Simulation summary

formula & system & theory & remark & ²⁹Si isotropic hyperfine coupling constant [MHz] & b(²⁹Si) (A∥ = a + 2b) [MHz] \\
\hline
silicon & Al–vacancy defect pair (Al_{Si}–V_{Si}), charge -2, spin 1/2, about C2h symmetry, nucleus: Si with 4 Si at 2.36 to 2.39 Å, 4.02 Å from the atom with the most spin, mean of 4 alike & DD-PBE0 on HSE06 geometries & the isotropic part lacks core polarization & -5.49 & -1.28 \\